Computed values

a-In–Ga–Zn–O with cation ratio In:Ga:Zn = 1:4:1, O atom (bonded to 1 In, 1 Ga and 1 Zn at 1.84 to 2.04 Å), non-defective cell, melt-quench realization 4 by LAK on r2SCAN geometries (remark: such values missed their lab check; a learned potential made the glass) -> ¹⁷O quadrupolar coupling constant C_Q 5.34 MHz
single W interstitial in amorphous SiOₓ, x = 1.5, mean over the most stable site of each cell by PBEsol on r2SCAN geometries (remark: not checked against measurements; the glass is a bond-switching model) -> (+/0) defect level above the top of the valence band 0.05 eV
the reaction H2O* → OH* + H* on Si-terminated MnP-type RhSi(011) (axes b < a < c) precovered with 12.6 Si per nm², 1.58 nm² cell by harmonic transition-state theory on rev-vdW-DF2 (remark: this method missed its lab check on clean surfaces' barriers; the surface itself rearranges; the layer rearranges into a higher form than its reference, and a lower one may exist; the search may have missed a lower arrangement of the layer) -> 200 °C forward rate constant, log10(k/s⁻¹) 12.4, 300 °C forward rate constant, log10(k/s⁻¹) 12.4, 400 °C forward rate constant, log10(k/s⁻¹) 12.5, lg(k_rev/s⁻¹) at 300 °C, site-normalised, unit coverages 2.5, common logarithm of the reaction probability per molecule striking the surface from the gas at 300 °C -0.3
α-cristobalite SiO2(101) with 4.9 single silanols per nm², loss peak (mostly the O-H stretch of weakly hydrogen-bonded OH bonded to Si; the lower in wavenumber of 2 such) in the infrared difference spectrum (after less before, reacting groups only, field normal to the surface, 20 cm-1 line width) of the step O-H* + RuCp2 → O-Ru(C5H5)* + CpH, 1.6 nm² cell by r2SCAN+rVV10 (remark: not checked against measurements; the product may have lower forms) -> per-cell reduction in infrared intensity IIR, from peak height as a single-line equivalent 18 km/mol
AlN(10-10) fully covered with Al–NH2 and N–H groups (one adsorbate per top-layer Al or N), band of the rock of NH2 bonded to Al (mixed with the wag of NH2 bonded to Al; the lower in wavenumber of 2 such; one mode per cell) at the reacting site after the step N-H* + Hf(NMe2)4 → N-Hf(NMe2)3* + HNMe2, cell area 0.9 nm² by PBEsol (remark: the product may have lower forms; less sure, as it couples to atoms that were held) -> harm. freq. 641 cm⁻¹
amorphous indium hafnium oxide (In:Hf = 5:1 in atomic ratio) with interstitial hydrogen by HSE06 (relaxed in HSE06) (remark: a learned potential made the glass; not checked against measurements; some of its traps are shallow in r2SCAN, and may ionise in a larger cell) -> s.d. over sites of ΔE(hydride → OH next to two trapped electrons) for q = -1 0.40 eV
Si2H6(ads) on Mo(110) precovered with cyclopentadienyl (Cp) groups at 2.3 per nm², surface cell area 1.75 nm² by optB88-vdW//rev-vdW-DF2 (remark: the same calculation in rev-vdW-DF2 missed its lab check on clean surfaces; an adsorbed state may be short-lived; it may split as it lands) -> adsorption energy E_ads (negative = bound) -0.51 eV
the product complex of the gas-phase protolysis Sc(N(CH3)2)3 + HI → Sc(N(CH3)2)2I + HN(CH3)2, singlet by PBE0-D3(BJ)//ωB97X-D3(BJ) (remark: not checked against measurements) -> enthalpy relative to the separated reactants at 298 K -261.1 kJ/mol
alpha-Al2O3 in R-3c, oxygen-gallium pair (O_{i}–Ga_{Al}), charge -1, spin 1/2, about C1 symmetry, nucleus: O with 3 Al at 1.85 to 1.98 Å and 1 O at 1.86 Å, part of the defect and with the most spin by PBEsol on HSE06 geometries (remark: this charge is never the stable one) -> isotropic part of the ¹⁷O hyperfine tensor -42.7 MHz, ¹⁷O anisotropic HFCC A_aniso (A∥ = A_iso + 2A_aniso) -79.0 MHz, eQV_zz/h at the ¹⁷O nucleus -5.28 MHz, ∫(ρ↑ − ρ↓) dV over the atom's Voronoi cell 0.453 electrons
vacancy of Sn beside an adatom of H in free-standing monolayer 1T-SnS2 by r2SCAN+rVV10 (remark: such values missed their lab check) -> (+/0) defect level above the top of the valence band 1.35 eV, (+/0) defect level below the bottom of the conduction band 0.60 eV, ε(+1/0) − E_vac -5.76 eV, (0/-) defect level above the top of the valence band 1.40 eV, (0/-) defect level below the bottom of the conduction band 0.56 eV, ε(0/-1) − E_vac -5.72 eV
aluminum and chlorine co-doped monoclinic ZrO2 (P21/c) with cation-site and anion-site dopant fractions of 6.25% and 3.12% respectively, stress-free, Zr30Al2O62Cl2 SQS supercell, one configuration by HSE06 on r2SCAN+rVV10 geometries (remark: not checked against measurements) -> relative energy with respect to the ferroelectric Pca2_1 phase -56.1 meV per formula unit
Co_W–H_ad complex in free-standing monolayer 2H-WSe2 by r2SCAN+rVV10 -> q at EF = E_VBM + Eg/2 0.00 e
nitrogen- and chlorine-codoped monoclinic ZrO2, space group P21/c, with N on 1.56% and Cl on 1.56% of anion sites, variable-cell relaxation to zero stress, Zr32O62NCl supercell by HSE06 on r2SCAN+rVV10 geometries (remark: not checked against measurements) -> top of the occupied states relative to that of the polar Pca2_1 phase, anion-aligned -0.05 eV, conduction band minimum relative to that of the polar Pca21 phase (aligned at the anions) -0.22 eV
Si-Ge bond breaking by F⁻(aq) in SiGe modeled as a Si(OH)2F-GeH3 cluster, extra explicit waters: 3, etchant: 1 M, mechanism: associative by ωB97M-V/SMD//B3LYP-D4 (remark: this method missed its lab check) -> ΔG of the reactant complex vs. separated reactants (25 °C) 12.0 kJ/mol, ΔG_TS1 relative to the sum of the isolated reactants (Si–F bond making, T = 25 °C) 23.8 kJ/mol, relative Gibbs energy of intermediate 1 (adduct, 25 °C, separated reactants = 0) 1.9 kJ/mol, Gibbs free energy of TS2 (Si–Ge bond cleavage) relative to the separated reactants at 25 °C 30.8 kJ/mol, Gibbs energy of the 2nd intermediate with respect to the infinitely separated reactants at 25 °C (bond ruptured, new group attached to the centre) 6.0 kJ/mol, ΔG(TS3, H transfer) vs. separated reactants at 25 °C 10.6 kJ/mol
reaction of SiF3CH3 with HF to form SiF4 and CH4 in the gas phase by PW6B95-D3(BJ)//ωB97X-D3(BJ) -> reaction enthalpy ΔHr (298 K) -128.1 kJ/mol
H–I bond scission in adsorbed HI to give adatoms on fluorine-precovered Ru(0001) (11.8 F atoms/nm²), surface cell area 1.02 nm² by RPBE//rev-vdW-DF2 (remark: the clean surface's value is doubtful) -> TS energy shift, covered minus clean surface, gas-referenced 1.21 eV